- hexagonal LaMg2 (P63/mmc, hexagonal), cadmium-for-magnesium substitution (site 1 of 2), 1 out of 24: r²SCAN+SOC density of states N(E) averaged over approximately E_F ± 0.4 eV 0.960 states/eV per atom
- ZrPS (P4/nmm), (100) surface, 8.9 Å film: DFT-LDA (remark: doubtful: it includes the strain energy of another functional's geometry) surface formation energy 1.41 J/m2
- tetragonal KTe2Tl (I4/mcm, tetragonal): vdW-DF-cx heat of formation -0.58 eV atom⁻¹
- monoclinic ordered W0.5Mo0.5SSe (C2/m, monoclinic), two-dimensional structure, 2 ML: SevenNet-l3i5+D3(BJ) (machine-learned potential) cleavage energy 0.51 J/m2
- rhombohedral C5HfNb2Ti2 (R3m, rhombohedral), tungsten-for-niobium substitution (site 2 of 2), 1 out of 8: HSE12 density of states N(E) averaged over approximately E_F ± 0.4 eV 0.197 states/eV per atom
- Sr3Au2Sn2 (C2/m), neutral Sn vacancy, 28-atom cell, from the pure elements: PET-OMat-S (machine-learned potential) formation enthalpy 1.22 eV
- TaMoN (Cm), (010) surface, 5.9 Å film: r²SCAN nearest-neighbor distance averaged over all atoms 1.999 Å
- La2ScPd4Sb3 (P-4m2): WC density of states N(E) averaged over approximately E_F ± 0.4 eV 0.535 states/eV per atom